{"formula": "gallium nitride", "case": "germanium–hydrogen complex (Ge_Ga–H_i), net spin 1 μB at charge +1 and 0 μB at charge 0, in a metastable form at charge 0", "xc": "HISS + one-dimensional multiphonon theory with HSE06 coupling", "remark": "one charge is never the lowest (negative U); the pair isn't bound at some charges; near or past the s-wave limit, so it only shows fast capture; such values missed their lab check badly, and real capture can be far faster", "σ_n (direct multiphonon, 300 K, q = +1) [cm²]": 7.8e-13}
{"formula": "beta-silicon nitride", "case": "boron–hydrogen complex (B_Si–H_i), net spin 1 μB at charge -1 and 0 μB at charge -2, in a metastable form at charge -1", "xc": "r2SCAN + one-dimensional multiphonon theory with HSE06 coupling", "remark": "it has rearranged away from the named sites; one charge is never the lowest (negative U); the pair isn't bound at some charges; the carrier changes its orbital on the way; from an extrapolated curve; other routes probably dominate; such values missed their lab check badly, and real capture can be far faster", "direct MPE hole capture cross section at 300 K (initial charge -2) [cm²]": 1.5e-14}
{"formula": "m-hafnia", "case": "oxygen-site bromine (Br_O), on the O site with 3 Hf neighbours at a mean 2.08 Å, net spin 0 μB at charge +1 and 1 μB at charge 0", "xc": "HISS + one-dimensional multiphonon theory with HSE06 coupling", "remark": "from an extrapolated curve; near or past the s-wave limit, so it only shows fast capture; such values missed their lab check badly, and real capture can be far faster", "σ_n (direct multiphonon, 300 K, q = +1) [cm²]": 8.5e-13}
{"formula": "InGaZnO4", "sg": "P2/m", "case": "vacancy of O next to a vacancy of O, with its cations ordered, on the O site with 1 Ga + 3 In neighbours at a mean 2.15 Å and the O site with 1 Ga + 3 In neighbours at a mean 2.15 Å, net spin 1 μB at charge +3 and 0 μB at charge +2", "xc": "DD-r2SCAN + one-dimensional multiphonon theory with HSE06 coupling", "remark": "one charge is never the lowest (negative U); from an extrapolated curve; near or past the s-wave limit, so it only shows fast capture; such values missed their lab check badly, and real capture can be far faster", "σ_n (direct multiphonon, 300 K, q = +3) [cm²]": 5.5e-16}